{"formula": "the gas-phase dissociative electron attachment e⁻ + SiCl2(OH)2 → SiCl(OH)2⁻ + Cl", "xc": "CCSD(T)//ωB97X-D3(BJ)", "remark": "not checked against measurements", "minimum energy thermochemically required for the reaction at 0 K [eV]": 2.89}
{"formula": "amorphous InGaZnO4", "case": "O atom (neighbours Zn at 1.94 Å (which has 4 O), Zn at 1.95 Å (4 O), In at 2.11 Å (5 O), Zn at 2.33 Å (5 O)), defect-free, quenched sample 1", "xc": "HSE06 ΔSCF on r²SCAN geometries", "remark": "not checked against measurements; a learned potential made the glass", "O 1s core-level binding energy shift relative to the O average in the defect-free film [eV]": 0.09}
{"formula": "w-aluminum nitride", "case": "silicon dopant on a nitrogen site (SiN), total spin moment of 1 μB in the +4 charge state and 2 μB in the +3 charge state", "xc": "r2SCAN meta-GGA", "remark": "it has rearranged away from the named sites; one charge is never the lowest (negative U); an unsure charge correction; this method missed its lab check", "(4+/3+) defect level above the top of the valence band [eV]": 0.43, "(4+/3+) defect level below the bottom of the conduction band [eV]": 4.47}
{"formula": "amorphous HfO₂ surface bearing 6.7 OH groups per nm²", "case": "reaction [C2H2N3]* + Hf(NMe2)4 → NMe2* + [C2H2N3]Hf(NMe2)3* (Hf(NMe2)4 = tetrakis(dimethylamido)hafnium) at a full inhibitor layer of 1,2,4-triazole (bound by triazole + OH* → C2H2N3* + H2O; 4.2 per nm²), 1.19 nm² supercell, gas pressure 10 Pa", "xc": "transition-state theory on ωB97M-V//r²SCAN+rVV10", "remark": "not checked against measurements; an unconfirmed saddle; one patch of a glass that a learned potential made; the product can fall back, so it assumes a further step that takes 1 s; with estimated vibrations", "log10(r_net / s⁻¹) per site at 150 °C, competing reactions neglected": -9.0, "log10(r_net / s⁻¹) per site at 250 °C, competing reactions neglected": -11.2, "log10(r_net / s⁻¹) per site at 350 °C, competing reactions neglected": -12.7}
{"formula": "hydrogen interstitial near the heterointerface of an amorphous HfO₂ film on amorphous Al₂O₃", "case": "amorphous Al₂O₃ layer, 0.8 Å away from interface 2, bonded to 1 oxygen when the charge is +1 and to 2 hafnium when it is -1", "xc": "HSE06 hybrid DFT", "remark": "one site in one model; not converged with the cell's size; its depth differs with its charge; this method missed its lab check", "thermodynamic transition level ε(+1/-1) relative to the valence band maximum of amorphous HfO₂ [eV]": 3.34, "CTL (+1/-1) depth below the a-HfO₂ CBM [eV]": 2.22, "thermodynamic transition level ε(+1/-1) relative to the valence band maximum of amorphous Al₂O₃ [eV]": 3.12, "CTL (+1/-1) depth below the a-Al₂O₃ CBM [eV]": 2.31}
{"formula": "reaction Si(CH3)2(OCH(CH2N(CH3)2)(CH3))* → dmap* + Si(CH3)2* on Cu(111)", "case": "dmap: 1-dimethylamino-2-propoxide", "xc": "RPBE//rev-vdW-DF2", "forward activation barrier from the adsorbed reactant [eV]": 1.25}
{"formula": "H₂ adsorbed on the clean Ru(0001) surface", "case": "coverage 0.99 × 10¹⁴ cm⁻², molecular state", "xc": "RPBE", "remark": "the same calculation in r2SCAN+rVV10 missed its lab check; partly dissociated, with a bond stretched by over 18%; at best metastable, as a reacted form is lower in r2SCAN+rVV10", "binding energy to the surface (negative if bound) [eV]": -0.31}
{"formula": "surface-bound HI on silicon-terminated TaSi₂(101̄2)", "xc": "detailed balance with unit sticking on rev-vdW-DF2", "remark": "this method missed its lab check on binding energies", "log10(kd/s⁻¹) for desorption at 200 °C": 11.4, "log10(kd/s⁻¹) for desorption at 300 °C": 11.9, "log10(kd/s⁻¹) for desorption at 400 °C": 12.3}
{"formula": "H–Si(100)(2×1) with one Si–H bond per dimer atom", "case": "band of the bend of SiH bonded to three Si (2 modes per cell) at the reacting site before the step Si-H* + HfCl4 → Si-Cl* + HfHCl3, computational cell 1.2 nm² in area", "xc": "DFT (PBEsol)", "remark": "not checked against measurements; rough, from few k-points", "in-plane IR intensity per cell (x + y) [km/mol]": 580}
{"formula": "beta-silicon nitride", "case": "antimony dopant on a nitrogen site (SbN), charge +1, spin 1/2, on the N site with 3 Si at a mean 1.74 Å, about Cs symmetry, nucleus: Sb with 3 Si at 2.41 to 2.61 Å and 2 N at 2.69 Å, part of the defect and with the most spin", "xc": "PBEsol on HSE06 geometries", "remark": "this charge is never the stable one; the isotropic part lacks core polarization; in a test radical the isotropic part was over 25% off the all-electron value", "isotropic ¹²¹Sb hyperfine coupling constant [MHz]": 81.5, "axial hyperfine parameter b of ¹²¹Sb (A∥ = A_iso + 2b) [MHz]": 333}
{"formula": "HCl adsorbed on hydroxylated m-ZrO₂(001), 7.5 bridging OH nm⁻²", "case": "coverage 0.93 per nm², reacted: split into Cl (on Zr) and H (on O), 1 Cl-H bond opened", "xc": "HSE06-D3//r²SCAN+rVV10", "remark": "not checked against measurements; other products may be lower", "adsorption energy with surface reaction, referenced to the gas-phase molecule (exothermic negative) [eV]": -1.58}
{"formula": "reaction CH₃C(O)CHC(CH₂)O* + O* → CH₂C(O)CHC(CH₂)O* + OH* on the Rh(111) surface", "xc": "optB88-vdW//rev-vdW-DF2", "remark": "not checked against measurements", "energy of reaction with all species adsorbed separately [eV]": -0.04}
{"formula": "SiHF adsorbed on Si-terminated tetragonal WSi2(112)", "xc": "optB88-vdW//rev-vdW-DF2", "remark": "the same calculation in rev-vdW-DF2 missed its lab check; the surface itself rearranges", "formation energy E_f with respect to gaseous HF, SiH₄ and H₂ [eV]": -1.74}
{"formula": "4H-SiC", "sg": "P63mc", "case": "Mg on Si's site, 4H polytype, quasi-cubic (k) Si site, charge -2, no free-carrier scattering, 1e20 defects/cm³, 300 K, relaxation-time approximation", "xc": "HSE06 (partly with r²SCAN force constants) + T-matrix and Boltzmann transport", "remark": "the same calculation in r2SCAN missed its lab check on dopants that give free carriers; the defect's scattering is probably a little low", "phonon frequency f_50 at 50% of the accumulated κph [THz]": 3.9, "phonon MFP at 50% thermal conductivity accumulation [nm]": 1100}
{"formula": "bulk Al2O3", "sg": "R-3c", "case": "etch reaction 1/2 Al2O3(s) + 3 HCl(g) + 2 NH3(g) → AlCl3(NH3)2(g) + 1.5 H2O(g)", "xc": "ωB97M-V//r²SCAN+rVV10", "remark": "only r2SCAN+rVV10 has a lab check's verdict", "ΔE_overall per atom removed [eV]": -1.03}
{"formula": "[Ge(OH)₄](aq) + C₃H₆O₃(aq) = [Ge(C₃H₄O₃)(OH)₂(H₂O)](aq) + H₂O", "case": "ligand, in any protonation state: L-lactate", "xc": "DLPNO-CCSD(T)/CBS//B3LYP-D4 plus ωB97M-V/SMD solvation with no outer waters", "remark": "not checked against measurements, and ωB97M-V/SMD's mean absolute error on binding constants is 8.1 log units", "log Keq at 25 °C": -1.6}